First-principles data

Formula; Space group; System; Theory; Remark; Result
H-precovered 4H-SiC(0001) surface with bilayer steps, bare only where the reaction needs open sites; -; "reaction SiCl3CH3(g) → SiCl2CH3* + Cl* (dissociative adsorption; SiCl2CH3 goes to the C atom and Cl to the Si atom) at an atom of a step's edge and a top atom bonded to it (bare C and bare Si), 2.62 nm² supercell"; r2SCAN+rVV10; -; "Si-C distance at the transition state (a bond that the reaction forms) 2.81 Å; Cl-Si distance at the transition state (a bond that the reaction forms) 2.21 Å; Si-Cl distance at the transition state (a bond that the reaction breaks) 2.30 Å; lower bound on the transition state's imaginary frequency 97 cm-1"
gaseous TeI2; -; name: tellurium diiodide; B2GP-PLYP-D3(BJ)//ωB97X-D3(BJ); not checked against measurements; "vertical ionization energy 8.06 eV; adiabatic ionization energy 8.12 eV; adiabatic electron affinity 2.63 eV"
cubic gold; #225; substitutional Sn impurity (Sn_Au); r2SCAN + defect scattering theory; -; residual resistivity in the dilute limit 3.27 μΩ cm per at.%
free-standing (201) slab of antipolar orthorhombic (Pbca) ZrO2 with 7 cation layers; -; indexing cell: 10.1 × 5.3 × 5.1 Å, adsorbates: none; r2SCAN+rVV10; not checked against measurements; "effective coordination number in cation layer 1 (counted from the surface, mean of both faces) 4.8; effective coordination number in cation layer 2 (counted from the surface, mean of both faces) 6.3; effective coordination number in cation layer 3 (counted from the surface, mean of both faces) 6.7; effective coordination number in cation layer 4 (counted from the surface, mean of both faces) 7.0"